Computed values

[GGA-PBEsol] ScNbSi (Fmmm), Al_Si defect, 12.5% Al substitution: density of states within about 0.4 eV of the Fermi level = 0.681 states/eV per atom
[r²SCAN] TiHfSe4 (P-3m1), As_Se defect (next to 3 Ti), 25% As substitution: density of states within about 0.4 eV of the Fermi level = 0.346 states/eV per atom
[PBE+D3(BJ)] TaWS2Se2 (P3m1), P substituting for S (next to 3 Ta), 1 in 8: density of states within about 0.4 eV of the Fermi level = 0.362 states/eV per atom
[GGA-PBEsol] In2GaAs2Sb (P3m1): density of states within about 0.4 eV of the Fermi level = 0.090 states/eV per atom
[GGA-PBEsol] Hf3AlN (Cmcm), Cl_N defect, sublattice concentration 1/6: density of states within about 0.4 eV of the Fermi level = 0.478 states/eV per atom
[GGA-PBE] VMoN2 (P-3m1), Ti substituting for Mo (site 2 of 2), 1 in 8: density of states within about 0.4 eV of the Fermi level = 0.447 states/eV per atom
[GGA-PBEsol] ZrTiC2 (R-3m), Mg_Ti defect, sublattice concentration 1/7: density of states within about 0.4 eV of the Fermi level = 0.258 states/eV per atom
[GGA-PBE] LaNi2Si2 (Fmmm) (remark: doubtful): density of states within about 0.4 eV of the Fermi level = 0.721 states/eV per atom
[GGA-PBE] NbW2Mo2 (I4mm): density of states within about 0.4 eV of the Fermi level = 0.452 states/eV per atom
[GGA-PBEsol] WSiC2 (P3m1), P substituting for C (next to 4 Si), 1 in 16: density of states within about 0.4 eV of the Fermi level = 0.321 states/eV per atom
[GGA-PBEsol] Ta5Si3 (pentatantalum trisilicide) (Fmmm), neutral v_Ta defect (4-fold site), 32 atoms/cell: density of states within about 0.4 eV of the Fermi level = 0.359 states/eV per atom
[GGA-PBEsol] Ti2CrN3 (P-3m1), W_Cr defect, sublattice concentration 1/4: density of states within about 0.4 eV of the Fermi level = 0.483 states/eV per atom, spin polarisation near the Fermi level = 7.27 %, net spin moment of the cell = 4.977 μB, largest spin moment on one atom = 1.841 μB
[rSCAN] ZrNbO4 (P-4m2) (remark: doubtful): density of states within about 0.4 eV of the Fermi level = 0.500 states/eV per atom
[GGA-PBE] TiVZn6 (P4/mmm), neutral vanadium on the Zn site (next to 4 Ti and 8 Zn), 32 atoms/cell: density of states within about 0.4 eV of the Fermi level = 0.623 states/eV per atom, spin polarisation near the Fermi level = -12.96 %, net spin moment of the cell = 3.132 μB, largest spin moment on one atom = 1.023 μB
[DFT-LDA] Sc4Co7Ge6 (Im-3m), neutral Sc_Co defect (6-fold site), 34 atoms/cell: density of states within about 0.4 eV of the Fermi level = 0.685 states/eV per atom
[GGA-PBEsol] IrSn2 (Fm-3m), Cd_Sn defect, sublattice concentration 1/16: density of states within about 0.4 eV of the Fermi level = 0.458 states/eV per atom
[GGA-PBEsol] fluorite-type cobalt disilicide (Fm-3m), Al_Si defect, sublattice concentration 1/16: density of states within about 0.4 eV of the Fermi level = 0.397 states/eV per atom
[MS2] AuBeSb (Cmc2_1), neutral Au_Sb defect, 24 atoms/cell: density of states within about 0.4 eV of the Fermi level = 0.207 states/eV per atom
[DFT-LDA] Cu2SSe (P3m1), neutral v_S defect (site 1 of 3), 36 atoms/cell: density of states within about 0.4 eV of the Fermi level = 0.408 states/eV per atom
[GGA-PBEsol] Mn2FeCo5 (I4/mmm): density of states within about 0.4 eV of the Fermi level = 0.984 states/eV per atom, spin polarisation near the Fermi level = -17.49 %, largest spin moment on one atom = 2.778 μB, energy of mixing from MnFe3 and MnCo3 in the P4/mmm structure = -36.49 meV/atom
[LAK] CoTa3S6 (P6_322): density of states within about 0.4 eV of the Fermi level = 0.305 states/eV per atom
[r²SCAN] Sn2Re2AsS7 (Cm), mid pair: density of states within about 0.4 eV of the Fermi level = 0.247 states/eV per atom
[GGA-PBEsol] Si2CGe (P-4m2): density of states within about 0.4 eV of the Fermi level = 0.202 states/eV per atom
[DFT-LDA] InAlNSb (R3m) (remark: doubtful): density of states within about 0.4 eV of the Fermi level = 0.257 states/eV per atom
[r²SCAN] Ti2Mo2CN (I-4m2), neutral Mo_i defect, 30 atoms/cell: density of states within about 0.4 eV of the Fermi level = 0.558 states/eV per atom
[r2SCAN+rVV10] W4Ge3Si5 (Amm2), neutral v_W defect (next to 6 Ge and 4 Si), 24 atoms/cell: density of states within about 0.4 eV of the Fermi level = 0.199 states/eV per atom
[GGA-PBEsol] Pt5Cu3Al2 (C2/m), Au substituting for Pt (next to 6 Cu and 6 Pt), 1 in 15: density of states within about 0.4 eV of the Fermi level = 0.484 states/eV per atom
[GGA-PBE] GeSi3C3Sn (P3m1), P_Si defect (next to 1 C), sublattice concentration 1/12: density of states within about 0.4 eV of the Fermi level = 0.181 states/eV per atom
[GGA-PBE] delta-SnAu: density of states within about 0.4 eV of the Fermi level = 0.365 states/eV per atom
[DFT-LDA] HgBa2CuO4 (P4/mmm), Ag_Hg defect, sublattice concentration 1/4: density of states within about 0.4 eV of the Fermi level = 0.171 states/eV per atom
[optB88-vdW] TiC (titanium(IV) carbide) (P6_3/mmc), N_C defect, sublattice concentration 1/16: density of states within about 0.4 eV of the Fermi level = 0.178 states/eV per atom
[GGA-PBEsol] NbSF2 (P4/mmm), Sc_Nb defect, sublattice concentration 1/8 (remark: doubtful): density of states within about 0.4 eV of the Fermi level = 0.392 states/eV per atom